Calculated properties

- oxygen vacancy (V_O) close to the interface between amorphous HfO2 and amorphous InGa3Zn2O8, 0.1 Å into the amorphous HfO2 from interface 2, total charge +2, reaction: H in the O vacancy + H on a nearby anion → the vacancy + H2: r2SCAN + transition-state theory with a kT/h prefactor (remark: one path at one site in one model; the reactants have a lower arrangement; not checked against measurements) base-10 logarithm of the zero-point-corrected forward rate in s⁻¹ at 125 °C 6.0, base-10 logarithm of the zero-point-corrected forward rate in s⁻¹ at 400 °C 9.0
- unsaturated bond on a Ga atom bonded to three N atoms, close to the interface of Si3N4 on the polar faces of GaN, 0.6 Å into the GaN from interface 1, the Ga face, (0001), of GaN against Si3N4, total charge 0, reaction: Ga-H + H′2 → Ga-H′ + HH′: HSE06 + transition-state theory with a kT/h prefactor (remark: one path at one site in one model; not checked against measurements) base-10 logarithm of the zero-point-corrected forward rate in s⁻¹ at 125 °C -0.6, base-10 logarithm of the zero-point-corrected forward rate in s⁻¹ at 400 °C 5.2, common logarithm of the zero-point-corrected back-reaction rate in s⁻¹ at 125 °C -0.6, common logarithm of the zero-point-corrected back-reaction rate in s⁻¹ at 400 °C 5.2
- vacant O site near the interface of amorphous Al2O3 on bixbyite-phase In2O3(001), 0.0 Å into the bixbyite In2O3 from interface 1, total charge 0, reaction: the O vacancy + H2 → 2 H on its cations: RPBE + transition-state theory with a kT/h prefactor (remark: one path at one site in one model; not checked against measurements) base-10 logarithm of the zero-point-corrected forward rate in s⁻¹ at 125 °C 2.5, base-10 logarithm of the zero-point-corrected forward rate in s⁻¹ at 400 °C 7.0, common logarithm of the zero-point-corrected back-reaction rate in s⁻¹ at 125 °C 4.4, common logarithm of the zero-point-corrected back-reaction rate in s⁻¹ at 400 °C 8.1
- regular Si-O bond near the interface of SiO2 on the polar faces of 4H-SiC, 0.1 Å into the amorphous SiO2 from interface 1, the Si face, (0001), of 4H-SiC against SiO2, total charge 0, reaction: Si-O + H2 → Si-H + H-O: r2SCAN+rVV10 + transition-state theory with a kT/h prefactor (remark: one path at one site in one model; the reactants have a lower arrangement; not checked against measurements) base-10 logarithm of the zero-point-corrected forward rate in s⁻¹ at 125 °C -2.3, base-10 logarithm of the zero-point-corrected forward rate in s⁻¹ at 400 °C 4.1
- Ga dangling bond with two As and one O back-bond near the Al2O3/Ga-terminated GaAs(001) interface, 0.5 Å into the GaAs from interface 2, the lower cation-terminated (001) face of GaAs against Al2O3, total charge 0, reaction: Ga• + H2 → Ga-H + H: LC-ωPBE + transition-state theory with a kT/h prefactor (remark: one path at one site in one model; the released atom ends up bonded, not free; not checked against measurements) base-10 logarithm of the zero-point-corrected forward rate in s⁻¹ at 125 °C 6.1, base-10 logarithm of the zero-point-corrected forward rate in s⁻¹ at 400 °C 9.1, common logarithm of the zero-point-corrected back-reaction rate in s⁻¹ at 125 °C 1.5, common logarithm of the zero-point-corrected back-reaction rate in s⁻¹ at 400 °C 6.4
- HfO2/SiO2 on Si(110), Si dangling bond (backed by three Si, a centre of the Pb family) near the interface, 0.9 Å into the Si from interface 1, the upper (110) face of Si against SiO2, total charge 0, reaction: Si• + H2 → Si-H + H: HSE06 + transition-state theory with a kT/h prefactor (remark: one path at one site in one model; the released atom ends up bonded, not free; this method missed its lab check) base-10 logarithm of the zero-point-corrected forward rate in s⁻¹ at 125 °C -2.4, base-10 logarithm of the zero-point-corrected forward rate in s⁻¹ at 400 °C 4.1, common logarithm of the zero-point-corrected back-reaction rate in s⁻¹ at 125 °C 2.8, common logarithm of the zero-point-corrected back-reaction rate in s⁻¹ at 400 °C 7.2
- interfacial Si dangling bond (O₂Si back-bonds) at the Si(110)/SiO2 interface, 1.4 Å into the amorphous SiO2 from interface 1, total charge 0, reaction: Si-H + HF → Si-F + H2: r2SCAN + transition-state theory with a kT/h prefactor (remark: one path at one site in one model; not checked against measurements) base-10 logarithm of the zero-point-corrected forward rate in s⁻¹ at 125 °C -3.7, base-10 logarithm of the zero-point-corrected forward rate in s⁻¹ at 400 °C 3.3
- a regular O atom near the interface of amorphous HfO2 on amorphous InGaZnO4, 1.8 Å into the amorphous HfO2 from interface 1, total charge +1, reaction: O-H → H on another O, sought towards the channel's middle: HISS + transition-state theory with a kT/h prefactor (remark: one path at one site in one model; not checked against measurements) base-10 logarithm of the zero-point-corrected forward rate in s⁻¹ at 125 °C 10.7, base-10 logarithm of the zero-point-corrected forward rate in s⁻¹ at 400 °C 11.8, common logarithm of the zero-point-corrected back-reaction rate in s⁻¹ at 125 °C 7.9, common logarithm of the zero-point-corrected back-reaction rate in s⁻¹ at 400 °C 10.2
- an O vacancy near the interface of amorphous Al2O3 on amorphous SiO2, 0.6 Å into the amorphous Al2O3 from interface 1, total charge +1, reaction: H in the O vacancy → the vacancy + H on a nearby anion: HISS + transition-state theory with a kT/h prefactor (remark: one path at one site in one model; not checked against measurements) base-10 logarithm of the zero-point-corrected forward rate in s⁻¹ at 125 °C -14.2, base-10 logarithm of the zero-point-corrected forward rate in s⁻¹ at 400 °C -2.9, common logarithm of the zero-point-corrected back-reaction rate in s⁻¹ at 125 °C 8.7, common logarithm of the zero-point-corrected back-reaction rate in s⁻¹ at 400 °C 10.7
- oxygen vacancy (V_O) close to the interface between amorphous Al2O3 and amorphous InGa3Zn2O8, 5.1 Å into the amorphous Al2O3 from interface 2, total charge +2, reaction: H in the O vacancy + H on a nearby anion → the vacancy + H2: HSE06 + transition-state theory with a kT/h prefactor (remark: one path at one site in one model; the H2 is bound to the site; the reactants have a lower arrangement; not checked against measurements) base-10 logarithm of the zero-point-corrected forward rate in s⁻¹ at 125 °C 5.1, base-10 logarithm of the zero-point-corrected forward rate in s⁻¹ at 400 °C 8.5
- oxygen vacancy near the interface between amorphous Al2O3 and ZnO(11-20), 0.5 Å into the amorphous Al2O3 from interface 1, total charge +1, reaction: H in the O vacancy → the vacancy + H on a nearby anion: HISS + transition-state theory with a kT/h prefactor (remark: one path at one site in one model; not checked against measurements) base-10 logarithm of the zero-point-corrected forward rate in s⁻¹ at 125 °C -23.4, base-10 logarithm of the zero-point-corrected forward rate in s⁻¹ at 400 °C -8.3, common logarithm of the zero-point-corrected back-reaction rate in s⁻¹ at 125 °C 5.6, common logarithm of the zero-point-corrected back-reaction rate in s⁻¹ at 400 °C 8.8
- oxygen vacancy (V_O) close to the interface between amorphous Al2O3 and amorphous In3GaZn2O8, 6.6 Å into the amorphous In3GaZn2O8 from interface 2, total charge +1, reaction: H in the O vacancy → the vacancy + H on a nearby anion: r2SCAN + transition-state theory with a kT/h prefactor (remark: one path at one site in one model; an end point may not be fully relaxed; not checked against measurements) base-10 logarithm of the zero-point-corrected forward rate in s⁻¹ at 125 °C 5.2, base-10 logarithm of the zero-point-corrected forward rate in s⁻¹ at 400 °C 8.6